crystal, system, functional, remark, "n-type SBH modulation by the interfacial dopant, relative to the undoped contact [eV]"
Te in place of Si at the interface of TiSi(001) on Si(111), 1.95×10¹⁴ per cm², r2SCAN meta-GGA, a lone dopant may differ; an idealized interface; this method failed its lab check, -0.16
Co_Mo substitutional defect at the interface between MoSi2(110) and Si(111), impurity sheet density 1.95×10¹⁴ cm⁻², HSE06 hybrid DFT, an idealized interface; the same calculation in r2SCAN failed its lab check, -0.34
B_Si at the C54-TiSi2(111)/Si(001) interface, impurity sheet density 1.12×10¹⁴ cm⁻², HSE06 hybrid DFT, another sort of site lies lower; a lone dopant may differ; an idealized interface; the same calculation in r2SCAN failed its lab check, 0.09
Si_Ge at the NiGe(010)/Ge(001) interface, impurity sheet density 0.78×10¹⁴ cm⁻², r2SCAN meta-GGA, the Fermi level reaches a band edge; an idealized interface; this method failed its lab check, 0.00
O as an interstitial at the interface of CoSi2(110) on Si(110), 1.59×10¹⁴ per cm², r2SCAN meta-GGA, an idealized interface; this method failed its lab check, -0.01
As_Ge at the NiGe(010)/Ge(001) interface, impurity sheet density 1.55×10¹⁴ cm⁻², r2SCAN meta-GGA, the Fermi level reaches a band edge; an idealized interface; this method failed its lab check, -0.04
"C-for-P substitution at the Au/InP interface, Au(001) on InP(001)", impurity sheet density 1.43×10¹⁴ cm⁻², HSE06 hybrid DFT, a lone dopant may differ; an idealized interface; the same calculation in r2SCAN failed its lab check on Si and Ge, 0.25
C_Si at the WSi2(110)/Si(111) interface, impurity sheet density 0.49×10¹⁴ cm⁻², r2SCAN meta-GGA, an idealized interface; this method failed its lab check, 0.16